DFT results

| Crystal | System | Method | Remark | Quadrupole coupling C_Q of ¹⁷O [MHz] | Field-gradient asymmetry η |
|---|---|---|---|---|---|
| InGaZnO4 with an amorphous structure | O atom (bonded to 1 Ga and 2 Zn; to 2 In and 1 Zn without the defect; 1.78 Å from the defect) at interstitial H (charge -1; as a hydroxyl; nearest metals Zn at 2.2 Å, Ga at 2.4 Å, Ga at 2.6 Å, In at 2.7 Å and Ga at 3.1 Å) | DFT-r2SCAN | such values missed their lab check; a learned potential made the glass; the structure isn't a minimum in HSE06; metals trap two of the electrons, and in HSE06 such forms are almost never as stable as charge +1; includes a lasting rearrangement of the glass; the sign means little, as η is near 1 | -2.95 | 0.99 |